PBE predicts that a substitutional Co impurity at the Cu site (Co<sub>Cu</sub>) in NiCuZn<sub>2</sub> [#47] (biaxial ε<sub>∥</sub> = -2.4% on (010) ≡ {001}_tet, 25% Co) has an a of 2.633 angstrom, a b lattice parameter of 3.524 angstrom, a c lattice constant of 5.303 angstrom, a mean dopant–neighbour distance over the 12 closest atoms of 2.589 angstrom and a relative change in volume per atom of -1.075 %.
As measured, GaN (F-43m) has a band gap of 3.23 eV (cubic, 300 K). HSE06@PBE predicts that zinc blende gallium nitride has a calculated band gap E<sub>g</sub> of 3.03 eV.